First-principles data

crystal  symmetry  case  theory  median mean free path Λ of thermal energy carriers [nm]  median group velocity of heat-carrying phonons [km s⁻¹]  thermal-conductivity-weighted median phonon lifetime [ps]
Lu<sub>2</sub>SrO<sub>4</sub>  Fd-3m  at a temperature of 300 K  DFT (r2SCAN)  130  2.5  44